Calculated properties

SrPb2O2Se (P21/m)
functional: r²SCAN
r.m.s. amplitude of vibration of oxygen parallel to the a axis at 298 K: 0.125 Å
RMS atomic displacement (O, b axis, 298 K): 0.095 Å
298 K rms displacement ⟨u_c²⟩^(1/2) of oxygen atoms: 0.122 Å
r.m.s. amplitude of vibration of selenium parallel to the a axis at 298 K: 0.130 Å
RMS atomic displacement (Se, b axis, 298 K): 0.173 Å
298 K rms displacement ⟨u_c²⟩^(1/2) of selenium atoms: 0.162 Å

NbCoGe (Pnma)
functional: r²SCAN
upper limit of the phonon spectrum: 319 cm⁻¹
mean vibrational frequency: 207 cm⁻¹
Debye temperature from the mean phonon frequency: 397 K
width of the widest forbidden frequency range between phonon bands: 9 cm⁻¹
zero-point energy: 38.5 meV atom⁻¹
mass-specific isochoric heat capacity at 298 K: 0.305 kJ/(kg K)

ZnPSeS2 (C2/m)
functional: HSE
high-frequency dielectric constant ε∞: 6.09
n: 2.47
optical anisotropy Δn: 0.562
optical reflectivity at photon energies below Eg: 0.179
electronic contribution to the polarizability: 15.8 Å³ per formula unit

kesterite Ag2ZnGeS4, n-type conduction
functional: r2SCAN + spin-orbit coupling
thermopower S with 1e+18 carriers/cm³ at 900 K: -433 uV/K
thermopower S with 1e+19 carriers/cm³ at 900 K: -242 uV/K
thermopower S with 1e+20 carriers/cm³ at 900 K: -97 uV/K

Na2MgAlF7 (Imma)
functional: r²SCAN
heat of formation: -3.58 eV atom⁻¹

Mn2TiS4 (C2/m), at 300 K
functional: r²SCAN
upper cut-off frequency enclosing 50% of the integrated spectral thermal conductivity κ(ω) for 100 nm grains: 72 cm⁻¹
upper cut-off frequency enclosing 90% of the integrated spectral thermal conductivity κ(ω) for 100 nm grains: 203 cm⁻¹

Mg3BeAl8O16 (P63mc), at 300 K
functional: r²SCAN
force from third-order IFCs as % of that from second-order IFCs at classical thermal displacements: 12
four-phonon scattering as a percentage of all scattering of heat-carrying phonons: 2
percentage of κ_lat carried by phonon coherences: 4

12R-Cs2NaAlF6, at 300 K
functional: r²SCAN
phononic part of the thermal conductivity: 1.4 W m⁻¹ K⁻¹
isotopically pure lattice thermal conductivity: 1.4 W m⁻¹ K⁻¹
lattice thermal conductivity of a polycrystal with 100 nm grains: 1.1 W m⁻¹ K⁻¹
phononic thermal diffusivity: 0.63 mm²/s
volumetric specific heat at constant volume: 2.18 MJ/(m³ K)
heat-capacity-weighted anharmonic linewidth (% of frequency): 4.0